Computed values

* In4Ga4Sb3AsBi4 (R3m, No. 160): PBE+D3 (remark: doubtful: it includes the strain energy of another functional's geometry) mixing enthalpy with respect to R3m InGaSbBi and R3m InGaAsBi 12.74 meV per atom